First-principles data

Within HSE06, Cd2SnO4 [Pbam] is found to have a formation energy of -1.35 eV per atom. Cu2ZrTeI4 [I4/m] was studied in HSE06, where its calculated band gap equals 1.10 eV. Within r²SCAN+rVV10, TaCaO3 [Cmcm] is found to have a density of 7.73 g/cm³, an energy above competing phases of 132 meV/atom, a cohesive energy of 6.93 eV/atom and a states at Fermi level of 0.30 per eV per atom. Within r2SCAN, Al3ZnCuSb4 [P-42m] is found to have a magnetic moment of 0.00 μB per atom. TaBa2TlO6 [Fm-3m] was studied in r2SCAN, where its volume equals 15.0 Å³ per atom. Within r²SCAN, quasi-harmonic to first order, Th2CN [R-3m] is found to have a mean linear thermal expansion at 300 K by r2SCAN of 6.3 10⁻⁶/K, a mean linear thermal expansion from 300 to 1000 K by r2SCAN of 6.8 10⁻⁶/K, a mean Grüneisen parameter at 300 K by r2SCAN of 1.55 and a thermal pressure coefficient at 300 K by r2SCAN of 3.20 MPa/K. Ni4YAs2 [P42/mnm] was studied in r²SCAN+rVV10, where its volume equals 13.7 Å³ per atom. LiCrTeSe [R3m] was studied in r²SCAN+rVV10, where its electron effective mass equals 1.31 electron masses.